[r2SCAN] PtSiS in P213, (201) surface (remark: may be polar): E_surf = 1.50 J m⁻²
[r²SCAN+rVV10] chalcopyrite LiGaTe2(211): E_surf = 0.53 J m⁻²
[r²SCAN+U] As1 Li1 Ni1 O4(100) in Imma: E_surf = 1.16 J m⁻²
[r2SCAN] ternary skutterudite Ge3Ir2Se3(10-14): E_surf = 1.16 J m⁻²
[r2SCAN] γ-TeO2(010) in P2_12_12_1: E_surf = 0.39 J m⁻²
[r2SCAN] Al1 O3 Tl1(100) in Pnma: E_surf = 1.23 J m⁻²
[r2SCAN] Ba3Sr2Ge2N6 in C2/c, (11-1) surface: E_surf = 0.79 J m⁻²
[PBEsol] Cu1 Y1 Zn4(30-31) in P-6m2: E_surf = 1.50 J m⁻²
[r2SCAN] TlSb in Fm-3m, (210) surface: E_surf = 0.19 J m⁻²
[r2SCAN] MgB12C2 in Imma, (010) surface: E_surf = 2.81 J m⁻²
[r²SCAN+rVV10] Sb2 Sn1(101) in P4/mmm: E_surf = 0.56 J m⁻²
[r²SCAN+rVV10] Cu3 Ge1 In6 Se13 Tl1(2-1-13) in R3 (remark: perhaps lowered by a distortion): E_surf = 0.54 J m⁻²